r2SCAN, from the optical spectrum gives MoSi [P4/nmm] a plasma energy of the free electrons of 3.84 eV.
r2SCAN predicts that ThRu2Ge2 [I4/mmm] has a volume of 18.2 Å³ per atom.
r2SCAN+rVV10 gives K2S3 [Cmc21] a lowest optical vibration at Γ of 64 cm⁻¹, a highest vibration at Γ, with the longitudinal shift of 468 cm⁻¹ and a mean frequency of the polar vibrations of 125 cm⁻¹.
r2SCAN+rVV10 predicts that HgZn3O4 [I-4m2] has a volume of 13.8 Å³ per atom.
r2SCAN+rVV10 gives SnGeRu2Se2 [Pm] a volume of 18.4 Å³ per atom.
r2SCAN gives Hf2Cd [I4/mmm] a resistivity at 300 K of 40.9 μΩ cm.
r2SCAN's bands fitted to HSE06's (with spin-orbit coupling) predicts that K3Cu3As2 [R-3m] (temperature: 600, bands: hse06, doping: 20) has a band gap of the bands used, in HSE06 with spin-orbit coupling, negative for an overlap of 2.03 eV.
r2SCAN gives CaMg2N2 [P-3m1] a volume of 13.2 Å³ per atom.